Calculated properties

When interstitial C at the asymmetric 52.2° grain boundary (3 -4 0)/(2 -11 10) (Σ75) in CsCl-type NiAl (site ranked 56 of 108 from the most stable by a learned potential, 0.81 solute atoms per nm²) is calculated with PBEsol + Landauer transport (remark: the same calculation in r2SCAN missed its lab check on pure metals' clean boundaries; may not be converged), the specific resistance added to the clean boundary's is 0.133 fΩ m², the specific resistance is 0.822 fΩ m², the mean electron reflection probability (incident from the (3 -4 0) grain) is 45.7 %, the mean electron reflection probability (incident from the (2 -11 10) grain) is 46.1 % and the Landauer conductance per area is 0.5589 ×10¹⁵ S/m².